Computed values

- IrPTe(010) surface (space group Pmn2₁, orthorhombic), 9.8 Å thick layer: DFT (r2SCAN) average distance from each atom to its closest neighbor 2.420 Å, film thickness measured between the outermost atomic centers 9.461 Å, separation of the closest pair of atoms 2.303 Å
- Mg₃Hf₂TaN₆ (space group C2/m, monoclinic), neutral missing Mg atom (site 1 of 2), 36-atom host supercell: SOGGA density of electronic states g(E) within roughly 0.4 eV on either side of the Fermi level 0.100 states/eV per atom
- MgAl₄O₇ (space group C2/c, monoclinic), neutral native Al interstitial, 48-atom supercell, referenced to the pure elements: SevenNet-0+D3(BJ) (machine-learned potential) E_form 3.76 eV
- Cu₅Zn₆(010) surface (space group Immm, orthorhombic), 9.4 Å thick layer: hybrid DFT (HSE06) (remark: doubtful) density of electronic states g(E) within roughly 0.2 eV on either side of the Fermi level 0.239 states/eV per atom
- InSn (space group I41/amd), (110) surface, 8.6 Å film: BEEF-vdW workfunction 4.03 eV
- Ge₂Si₃(100) surface (space group C2/c, monoclinic), 8.7 Å thick hydrogen-passivated film: N12-SX calculated minimum direct band gap 2.673 eV
- CoAg (space group P-3m1): DFT (LDA) density of electronic states g(E) within roughly 0.4 eV on either side of the Fermi level 0.997 states/eV per atom, spin polarization near the Fermi level -66.36 %, max. atomic spin moment m_s 1.658 μB
- Pd3Ag2Al (space group C2/m), neutral Ag vacancy (site 2 of 3), 36-atom cell: DFT (r2SCAN) density of electronic states g(E) within roughly 0.4 eV on either side of the Fermi level 0.256 states/eV per atom
- Mg2IrCuO6 (space group R3), neutral Cu vacancy, 40-atom cell: hybrid DFT (HSE06) density of electronic states g(E) within roughly 0.4 eV on either side of the Fermi level 0.348 states/eV per atom
- Ta₃NbMo₂ (space group P4/mmm, tetragonal): DFT-PBEsol min. optical phonon freq. at Γ (imag. as negative) 60.21 cm⁻¹
- ilmenite-type ZnSiO3 (space group R-3), Ru substituting for Si, 1 in 8: hybrid DFT (HSE06) (remark: doubtful) calculated largest E_g near the Fermi energy 2.358 eV
- zirconium boride (space group P3̄m1, trigonal), Ni at the Zr position, 1 out of 18: GAM (remark: doubtful: it includes the strain energy of another functional's geometry) ΔE_sub 5.18 eV
- Y₆ScGaN₈ (space group R3̄m, rhombohedral), neutral native Y interstitial, 48-atom supercell, referenced to the pure elements: hybrid DFT (HSE06) E_form 6.96 eV
- Cu₂InO₄ (space group I4₁/a, tetragonal), neutral He interstitial, 28-atom host supercell: MS-PBEl (remark: doubtful: the smearing may have much effect on the result) M_tot per cell 3.988 μB
- Ag₂TlAlS₄ (space group I4̄, tetragonal), Ge at the Al position, 1 out of 4: PET-OMat-S+D3(BJ) (machine-learned potential) ΔE_sub 2.04 eV
- Sr2NbO4 (space group I4/mmm), neutral Ar interstitial, 35-atom cell: OFR2 density of electronic states g(E) within roughly 0.4 eV on either side of the Fermi level 0.356 states/eV per atom